{"formula": "SrRu2Ge2", "sg": "I4/mmm, #139", "xc": "r2SCAN+rVV10", "density of states within about 0.4 eV of the Fermi level [states/eV per atom]": 0.455}
{"formula": "zinc orthosilicate-II", "case": "substitutional Pt on the Si site (Pt_Si), 1 in 4", "xc": "GW (G₀W₀@r2SCAN)", "calculated widest gap near the Fermi level [eV]": 2.658, "calculated gap between filled and empty levels [eV]": 2.658, "experiment": "undoped Zn2SiO4 (willemite, R-3): band gap 5.4 eV"}
{"formula": "BaAuSbTe3", "sg": "P21/m, #11", "case": "substitutional Bi on the Te site (Bi_Te) (next to 1 Au and 2 Sb), 1 in 12", "xc": "HSE06 hybrid DFT", "remark": "doubtful", "calculated widest gap near the Fermi level [eV]": 0.583}
{"formula": "MnNi6Zn", "sg": "P-6m2", "xc": "GGA-PBEsol", "density of states within about 0.4 eV of the Fermi level [states/eV per atom]": 1.134, "spin polarisation near the Fermi level [%]": -14.46, "largest spin moment on one atom [μB]": 3.001}
{"formula": "Y2NiAl4Si2", "sg": "I4/mmm", "case": "(001) surface, 9.5 Å film", "xc": "GGA-PBEsol", "density of states within about 0.2 eV of the Fermi level [states/eV per atom]": 0.679}
{"formula": "Ca3Mg2Al", "sg": "Cmmm", "case": "neutral Ca vacancy (next to 3 Al, 6 Ca and 5 Mg), 36-atom cell", "xc": "HISS", "density of states within about 0.4 eV of the Fermi level [states/eV per atom]": 0.569}
{"formula": "K3HWOS4", "sg": "Pmn21", "case": "P substituting for S (site 2 of 3), 1 in 16", "xc": "HSE06 hybrid DFT", "calculated widest gap near the Fermi level [eV]": 1.557, "calculated gap between filled and empty levels [eV]": 1.557, "net spin moment of the cell [μB]": 1}
{"formula": "Ag2B2SSe3(100) surface", "sg": "C2, #5", "case": "13.5 Å film", "xc": "GGA-PBEsol", "calculated band gap [eV]": 1.60}